DFT results

Compound; Symmetry; Method; Result
tetragonal MnRb₂Cl₂F₂; I4/mmm, No. 139; r²SCAN+U; "energy above the convex hull 17 meV/atom; density ρ 3.54 g cm⁻³"
triclinic C₂₂H₂₄Cl₂N₂O₄; P-1, No. 2; r²SCAN+rVV10; ΔH_f -0.23 eV per atom
orthorhombic ZnCeFrTe₃; Cmcm, No. 63; r²SCAN+rVV10 shifted to the HSE06 gap; "n_a(589 nm) 2.55; index of refraction along b at a wavelength of 589 nm 2.39; refractive index along the c axis at 589 nm 2.56"
C12H18MnO14S2; P-1; r²SCAN+U+rVV10; "O 2p PDOS per atom integrated over occupied states 4.9; occupied O 2p band centre relative to the VBM -4.80 eV; S 3p PDOS per atom integrated over occupied states 3.7; occupied S 3p band centre relative to the VBM -4.09 eV"
orthorhombic SnRuLa; Pnma, No. 62; r2SCAN; "spectral position of the reflectivity minimum 550 nm; reflectance R(λ_dip) 43 %"
Ruddlesden–Popper Fe₂Tb₂SrO₇; -; r²SCAN+U; bulk modulus B_0 165 GPa
Ba2Ca3InAl5; P-6m2; r2SCAN; "shear modulus μ 23.1 GPa; E 57.3 GPa; Poisson's ratio ν 0.24; density ρ 3.44 g cm⁻³; bulk modulus 36.5 GPa; elastic anisotropy index Aᵁ 0.07"
FeIr3Ga2; P4/mmm; r2SCAN; "shear modulus μ 91.6 GPa; E 245 GPa; Poisson's ratio ν 0.34; density ρ 15.6 g cm⁻³; bulk modulus 252 GPa; elastic anisotropy index Aᵁ 0.31"
rhombohedral Zn₃YRb₂F₁₂; R-3m, No. 166; r2SCAN; atomic volume 16.1 A^3/atom
monoclinic C₃H₃NOS₂; P2₁/c, No. 14; r²SCAN+rVV10; "nearest-neighbour bond length d(H–N) 1.03 angstrom; nearest-neighbour bond length d(C–H) 1.09 angstrom; nearest-neighbour bond length d(C–O) 1.22 angstrom; nearest-neighbour bond length d(C–N) 1.36 angstrom; nearest-neighbour bond length d(C–S) 1.65 angstrom"
monoclinic RuAcO₄Cl; C2/m, No. 12; r2SCAN; "nearest-neighbour bond length d(Ru–O) 1.73 angstrom; nearest-neighbour bond length d(Ac–O) 2.54 angstrom; nearest-neighbour bond length d(Ac–Cl) 2.94 angstrom"
Ti4Nb2In2C; I4/mmm; r2SCAN; "second-order elastic constant C11 243 GPa; second-order elastic constant C12 70.5 GPa; second-order elastic constant C13 119 GPa; second-order elastic constant C33 222 GPa; second-order elastic constant C44 82.0 GPa; second-order elastic constant C66 78.7 GPa"
orthorhombic ZnRbI₃; Cmc2₁, No. 36; r²SCAN + spin-orbit coupling; "energy separation of the spin-split valence bands 0.00 meV; spin-splitting parameter α of the valence band 0.07 eV Å; spin splitting of the conduction band 0.00 meV"
triclinic Au₂Nb₄Ta₅; P-1, No. 2; r2SCAN; "average Bader charge of Ta 0.21 e; average Bader charge of Nb 0.36 e; average Bader charge of Au -1.23 e"
orthorhombic Zn₆AuPd₅; Cmmm, No. 65; r2SCAN; "average Bader charge of Pd -0.45 e; average Bader charge of Au -0.64 e; average Bader charge of Zn 0.48 e"
orthorhombic Mg₂BaP₂; Fddd, No. 70; r²SCAN+rVV10; ΔH_f -1.08 eV per atom
monoclinic MnCoO₄; C2/c, No. 15; r²SCAN+U; CBM effective mass 3.20 m_0
LaTiTaO6; C2; r2SCAN; "K/G 2.26; longitudinal wave speed c_L 5.59 km/s; shear sound velocity 2.95 km/s; Debye velocity 3.29 km/s; Debye temp. 415 K; glass limit of κ_lat 1.1 W/m·K"
cubic Rh₂Pu; Fd-3m, No. 227; r2SCAN; "Rh–Rh nearest-neighbor distance 2.66 angstrom; nearest-neighbour bond length d(Pu–Rh) 3.12 angstrom"
tetragonal WK₂F₆; P4₂/mnm, No. 136; r²SCAN+U; saturation magnetization 0.14 T
KCeCdCl6; P-31c; r²SCAN+U; magnetic moment 0.11 μ_B/atom
monoclinic Y₄N₂SeS₂; C2/m, No. 12; r2SCAN; "second-order elastic constant C11 138 GPa; second-order elastic constant C12 57.8 GPa; second-order elastic constant C13 47.6 GPa; second-order elastic constant C22 168 GPa; second-order elastic constant C23 41.8 GPa; second-order elastic constant C33 138 GPa"
orthorhombic Pd₂GdGe; Pnma, No. 62; r2SCAN; magnetic moment on the gadolinium atom 7.08 μ_B
hexagonal Pd₂La₂GeSb; P-6m2, No. 187; r2SCAN; "CIELAB lightness 66; a* 9; b* -2; C* value in CIELAB color space 9"